{"compound": "Ir(CO)2 adsorbed on Si-terminated IrSi(011) (axes b < a < c)", "method": "optB88-vdW//rev-vdW-DF2", "remark": "the same calculation in rev-vdW-DF2 missed its lab check", "formation energy (against Ir(s), CH4(g), H2O(g) and H2(g)) [eV]": 2.04}
{"compound": "amorphous 1:1:4 indium-gallium-zinc oxide", "system": "Zn atom (bonded to 3 O; 3.78 Å from the defect) at an O vacancy (charge +2; the missing O was bonded to 1 In, 1 Ga and 1 Zn; nearest metals In at 2.2 Å, Zn at 2.3 Å, Ga at 2.8 Å, Zn at 3.1 Å and Zn at 3.4 Å)", "method": "HSE06 on r²SCAN geometries", "remark": "such values missed their lab check; a learned potential made the glass", "quadrupole coupling C_Q of ⁶⁷Zn [MHz]": 53.4}
{"compound": "alpha-Si₃N₄", "space_group": "P31c, no. 159", "system": "Y substitutional on Si, Wyckoff 6c, CN = 4 (N), d_avg = 1.74 Å", "method": "r²SCAN with HSE06 band edges", "remark": "this method missed its lab check on levels", "zero phonon line (electron capture at charge 0) [eV]": 4.35, "relaxation energy (electron capture at charge 0) [eV]": 1.56, "emission width at 300 K (electron capture at charge 0) [eV]": 0.83}
{"compound": "bare Ru(0001)", "system": "tetrakis(dimethylamido)hafnium adsorbed on a full inhibitor layer of hexafluoroacetylacetone (enol) (bound by Hhfac → C5HO2F6* + ½ H2; 2.5 per nm²), 1.57 nm² cell", "method": "optB88-vdW//r²SCAN+rVV10", "remark": "not checked against measurements", "molecular adsorption energy (negative if bound) [eV]": -1.09}